Computed values

MgCdBr4 (C2/m); HSE06; theoretical least direct gap: 4.62 eV; density: 3.85 g/cm³; energy above competing phases: 6 meV/atom
monoclinic Ca2Pd2Ga (C2/c, No. 15); r2SCAN; theoretical band gap: 0.00 eV
hexagonal Sc3Ru3SiP2 (P-62m, No. 189); r2SCAN; magnetic moment: 0.00 μB per atom
(1 1 0)-oriented CsCl-type ZrPd surface; r2SCAN; work function: 3.72 eV
orthorhombic Ca4Au3Bi (Pmm2, No. 25); r2SCAN+rVV10; formation energy: -0.82 eV per atom
monoclinic ordered AgAlSe0.5S1.5 (C2, No. 5); r2SCAN+rVV10, without spin-orbit coupling, over all directions; electron effective mass: 0.23 electron masses
hexagonal CaPt5 (P6/mmm, No. 191); r2SCAN; density: 15.50 g/cm³; energy above competing phases: -27 meV/atom; cohesive energy: 5.67 eV/atom; states at Fermi level: 0.52 per eV per atom
monoclinic Y3BiCu4W8O32 (C2, No. 5); HSE06; theoretical band gap with spin-orbit coupling: 2.14 eV; density: 7.45 g/cm³; energy above competing phases: 44 meV/atom
(0001)-oriented trigonal NaCu4S4 surface (P-3m1, No. 164); RPBE (remark: on the CuS side of (0001), next to Cu and S); barrier to splitting gaseous O2 in RPBE: 1.44 eV; transition-state energy for splitting O2 in RPBE: 1.386 eV
Ba4Nb2O9 (P63/m); HSE06 with spin-orbit coupling where it matters, at 300 K; density-of-states mass of the electrons in HSE06: 2.45 mₑ
(0 1 0)-oriented orthorhombic LaPdIn2 surface (Cmcm, No. 63); the study of adsorption in HSE06+D4 (starting from r2SCAN's structures); adsorption energy of H by HSE06+D4: -0.36 eV; adsorption energy of S by HSE06+D4: -2.38 eV; adsorption energy of H less that of S by HSE06+D4: 2.02 eV
Al(SO4)F (P-1); HSE06; theoretical least direct gap: 8.73 eV
monoclinic Ti5VC6 (C2/m, No. 12), sulfur at an interstitial site; r2SCAN (remark: with one C atom pushed out of its site); volume that one added S atom takes up: 17.1 Å³
ZnSnF6 (R-3); a search for hops corrected in HSE06 (with a learned potential, which alone relaxed some or all structures) (remark: here with no correction for the supercell's size); migration barrier for F by vacancies in all three directions, by HSE06: 1.237 eV
monoclinic Ba3BiP (P21/c, No. 14); HSE06; theoretical least direct gap: 1.17 eV; theoretical band gap with spin-orbit coupling: 0.84 eV
SbO(AsO4) (P212121), (011) surface; r2SCAN; surface energy: 1.39 J/m²
(2 0 -1)-oriented monoclinic Cu2ZnIn2S5 surface (Cm, No. 8); r2SCAN; surface energy: 0.57 J/m²
tetragonal TmZr2Pd9 (P4/mmm, No. 123); r2SCAN; shear modulus: 84 GPa; Young's modulus: 217 GPa
monoclinic Ni(C2H3N)2Br2·4H2O (P21/c, No. 14); r2SCAN+rVV10; bulk modulus: 17 GPa
(11-20)-oriented rhombohedral Fe8Ir surface (R-3, No. 148), slab: large; r2SCAN; adsorption energy of O by r2SCAN: -0.83 eV
LiBa2Cu (P63/mmc); vdW-DF-cx; theoretical band gap: 0.00 eV
AgUF6 (P42/mcm); r2SCAN; bulk modulus: 39 GPa
cubic Ti2MoIr (Fm-3m, No. 225); LDA; bulk modulus: 240 GPa
NaSn(HPO4)F (P21/c); HSE06; theoretical band gap: 4.50 eV